Computed values

* bixbyite In2O3 (Ia-3), substitutional Ru on the In site, charge +2, spin 3/2, on the In site with 6 O at a mean 2.18 Å, about S6 symmetry, nucleus: Ru with 6 O at 1.96 to 1.97 Å, part of the defect and with the most spin: r2SCAN on HSE06 geometries net spin on the atom (in its Voronoi cell) 2.069 electrons
* SnP (I4mm): r2SCAN + Boltzmann transport with electron-phonon scattering (remark: this method missed its lab check) phonon-limited resistivity at 295 K (along a) 5.99 μΩ cm, phonon-limited resistivity at 295 K (along c) 47.1 μΩ cm, phonon-limited resistivity at 295 K (from the conductivity's mean over directions) 8.45 μΩ cm, electron mean free path at 295 K, as ρλ over the phonon-limited resistivity 15.0 nm
* methylated amorphous SiO2 with 2.8 × 10¹⁴ Si-CH3/cm² and 1.4 × 10¹⁴ OH/cm² (SiOCH model), reaction C-H* + RuO4 → C-(RuO4·H)* at a full inhibitor layer of HCOOH (bound by HCOOH + OH* → CHO2* + H2O; 1.4 per nm²), A = 1.45 nm², P = 10 Pa: transition-state theory on r2SCAN+rVV10 (remark: not checked against measurements; one patch of a glass that a learned potential made; the slab may have a lower form; with estimated vibrations) log10 of the prefactor of the reaction from the adsorbed state in s⁻¹ (250 °C) 11.4, log10 of the rate constant of the reaction from the adsorbed state in s⁻¹ (250 °C) -0.7
* hydrolysis of the Si–O bond in the SiO2 cluster model Si(OH)2F-OSiH3 by H2O in aqueous solution, microsolvated by 3 additional waters, in pure water, associative channel: r2SCAN-D4/SMD//B3LYP-D4 (remark: this method missed its lab check) Gibbs energy of the fourth transition state relative to the separated reactants (Si-O breaks, 25 °C) 48.6 kJ/mol, Gibbs energy of the product complex relative to the separated reactants (25 °C) 13.4 kJ/mol
* wurtzite ZnO (P63mc), Mn on Zn's site, charge +2, spin 3/2, about Cs symmetry, nucleus: Zn with 4 O at 1.93 to 2.13 Å, 3.32 Å from the atom with the most spin, mean of 2 alike: r2SCAN on HSE06 geometries (remark: the isotropic part lacks core polarization) isotropic ⁶⁷Zn hyperfine coupling a 2.87 MHz, axial ⁶⁷Zn hyperfine coupling b (A∥ = a + 2b) 0.23 MHz
* first transition state in the aqueous cleavage of the Ga-O bond of Ga(OH)2(H2O)-OSi(OH)3 (a cluster model of a silicate of Ga) by HF with H3O⁺, 3 further explicit waters, etchant at 1 mol/L, its parts already together, a path on which the metal first binds the new group; at this point: Ga-F forms and H transfer: B3LYP-D4/C-PCM Ga-O distance (bond to the leaving group) 1.816 Å, magnitude of the imaginary frequency 52 cm-1, Ga-F distance (forming bond) 2.942 Å, angle between the forming bond and the bond to the leaving group 78 degrees
* gas-phase ion-pair formation e⁻ + InHMeCl → InMeCl⁺ + H⁻ + e⁻: ωB97M-V//ωB97X-D3(BJ) (remark: not checked against measurements) thermochemical threshold energy at 0 K 9.09 eV
* low-density a-InGaZnO4 (ρ = 5.24 g/cm³), O atom (bonded to 2 In and 1 Zn; to 2 In and 2 Zn without the defect; 3.02 Å from the defect) at an O vacancy holding two H (charge 0; as two H on metals; the missing O was bonded to 2 Ga and 2 Zn; nearest metals Ga at 1.8 Å, Zn at 2.1 Å, Ga at 2.7 Å, Zn at 2.7 Å and Zn at 3.6 Å): HSE06 on r2SCAN geometries (remark: such values missed their lab check; a learned potential made the glass; includes a lasting rearrangement of the glass) quadrupole coupling C_Q of ¹⁷O 6.41 MHz
* rearranged form of fluorinated rutile TiO2(110), with terminal F and bridging F, after replacing 1.7 O per nm² by 2 F each, reaction O(surface) + 2 HF(g) → 2 F(surface) + H2O(g), 1.15 nm² surface cell: r2SCAN+rVV10 (remark: not checked against measurements; a rebuilt layer, which a real surface needn't reach; sensitive to the slab's thickness) mean reaction energy (from zero up to this coverage) -1.12 eV, mean reaction energy (from 0.9 per nm² up to this coverage) -1.03 eV
* wurtzite-structure AlN, stress-free, uniform polarization reversal through the layered hexagonal structure: r2SCAN+rVV10 volume per cation site (at the transition state) 19.60 Å³, c/a ratio (at the transition state) 1.306, calculated band gap (at the transition state) 3.9 eV
* pristine Ru(0001), bis(ethylcyclopentadienyl)ruthenium adsorbed on a full inhibitor layer of 1,2-ethanedithiol (bound by ethanedithiol → C2H5S2* + ½ H2; 3.2 per nm²), less one molecule per cell,, A = 1.57 nm², P = 10 Pa: transition-state theory on rev-vdW-DF2//r2SCAN+rVV10 (remark: not checked against measurements; with estimated vibrations) log10 of the equilibrium fractional coverage by the intact molecule, ignoring reactions (250 °C) -4.9
* Fe + Hf system (two neutral atoms in free space), unrestricted formalism, lowest electronic state obtained: scalar-relativistic r2SCAN expectation value of S² (0.3 Å apart) 1.40, expectation value of S² (0.35 Å apart) 6.01, expectation value of S² (0.4 Å apart) 6.01, expectation value of S² (0.45 Å apart) 2.01, expectation value of S² (0.5 Å apart) 2.02, expectation value of S² (0.6 Å apart) 2.02
* Ta/N co-substituted polar orthorhombic HfO2, Ta at 6.25% of the cation sublattice and N at 3.12% of the anion sublattice, stress-free, one Hf30Ta2O62N2 SQS, monodomain, 1 = long axis, 3 = polarization direction with fluorite as the nonpolar reference: DFT-r2SCAN (remark: not checked against measurements) elastic constant C11 379 GPa, elastic constant C22 419 GPa, elastic constant C33 418 GPa, elastic constant C23 135 GPa, elastic constant C13 108 GPa, elastic constant C12 141 GPa
* single Co atom adsorbed at an A-type, square-microfaceted step of Ni(111): transition-state theory on RPBE (remark: the same calculation in r2SCAN+rVV10 missed its lab check on barriers; only a scale, as the barrier is under 3 kT) rate per path of hopping on the terrace (100 °C) 1.3e+11 s⁻¹, rate per path of hopping on the terrace (250 °C) 3e+11 s⁻¹, rate per path of hopping on the terrace (400 °C) 4.7e+11 s⁻¹
* amorphous mixed oxide of indium, gallium and zinc in the atomic proportions 2:3:1, O atom (bonded to 2 In and 1 Ga; 2.25 Å from the defect) at an O vacancy (charge 0; the missing O was bonded to 2 In, 1 Ga and 1 Zn; nearest metals Ga at 1.6 Å, In at 1.7 Å, Zn at 2.1 Å, In at 2.5 Å and In at 3.5 Å): DFT-r2SCAN (remark: not checked against measurements; a learned potential made the glass; with the core hole its sign may differ) initial-state O 1s binding-energy shift (relative to its element's mean in the defect-free film) -0.01 eV, initial-state O 1s binding-energy shift (relative to the same atom without the defect) 0.26 eV
* SiO2 on Si(001) (model 3), Si atom (bonded to 3 O at 1.61 to 1.64 Å and 1 Si at 2.40 Å; 1.2 Å from the defect's centre; 3.3 Å into the amorphous SiO2 from the interface) at an O vacancy (charge 0; 2.7 Å into the amorphous SiO2 from the interface) in a stack: PBEsol ΔSCF on HSE06 geometries (remark: atoms' shifts narrowly missed their lab check; one small model of the interface; the frozen core made Si's shifts 12% too large in test molecules; includes this model's interface dipole) core-level Si 2p binding-energy shift (relative to the mean line inside the Si without the defect) 2.87 eV, initial-state part of the Si 2p shift (relative to the mean line inside the Si without the defect) 1.15 eV, final-state (screening) part of the Si 2p shift (relative to the mean line inside the Si without the defect) 1.72 eV
* scandium nickel carbide (ScNiC2) (P4/nmm), relaxed using the r2SCAN functional: LAK mean Fermi velocity 4.17 ×10⁵ m/s
* isolated slab with 8 metal-atom layers built from bulk P42/nmc ZrO2 in the (112) orientation, top and bottom surfaces each with 1 O swapped for as many NH per 37 Å², Miller indices of the 3.6 × 3.6 × 5.2 Å cell: r2SCAN+rVV10 (remark: not checked against measurements; it may have no barrier to the lower form; only metastable) surface stress along the cell's 5.08 Å edge (positive if tensile) -2.17 N/m, surface stress perpendicular to the cell's 5.08 Å edge (positive if tensile) 7.01 N/m, magnitude of the shear surface stress along the cell's 5.08 Å edge 0.04 N/m
* gaseous CrF2⁻, sextet, anion of: chromium difluoride: ωB97X-D3(BJ) Cr-F distance (center to ligand) 1.923 Å, F-Cr-F angle 180 degrees
* zirconium silicide (ZrSi) (Cmcm), complex of one Zr atom on an Si site and one Si vacancy: DFT-PBEsol (remark: not checked against measurements) binding energy (positive if they attract) (Si vacancy and Zr on Si's site) 1.75 eV
* a rearranged form of amorphous Al2O3 with OH, after replacing 1.8 OH per nm² by Br, 1.11 nm² cell: RPBE//r2SCAN+rVV10 (remark: a rebuilt layer, which a real surface needn't reach; one patch of a glass that a learned potential made) shift of the vacuum level from the unmodified surface (against the potential deep in the slab) 1.41 eV
* the aqueous cleavage of the Ge-H bond of GeH(SiH3)2-H (a cluster model of SiGe) by F⁻, 3 further explicit waters, etchant at 1 mol/L, direct path with no adduct: ωB97M-V/SMD//B3LYP-D4 (remark: this method missed its lab check) electronic energy of the reactant complex relative to the separated reactants -23.2 kJ/mol, electronic energy of the transition state relative to the separated reactants (Ge-O forms, Ge-H breaks and H transfer) 136.2 kJ/mol, electronic energy of the product complex relative to the separated reactants 14.8 kJ/mol
* BCl3 on Si(111) whose top Si atoms each carry one H, coverage 0.87 × 10¹⁴ cm⁻², molecular state: r2SCAN+rVV10 shortest nonbonded distance from adsorbate Cl to surface H 3.13 Å, largest change in B-Cl bond length on adsorption 0.002 Å
* β-Si3N4(0001) with 6.0 NH2 and 6.0 NH per nm², reaction N-H* + ZrCp(NMe2)3 → N-Zr(C5H5)(NMe2)2* + HNMe2 (first ligand exchange), 1.50 nm² cell: r2SCAN+rVV10 H-N distance at the transition state (a bond that the reaction forms) 1.27 Å, Zr-N distance at the transition state (a bond that the reaction forms) 2.55 Å, N-H distance at the transition state (a bond that the reaction breaks) 1.34 Å, Zr-N distance at the transition state (a bond that the reaction breaks) 2.29 Å, lower bound on the transition state's imaginary frequency 1167 cm-1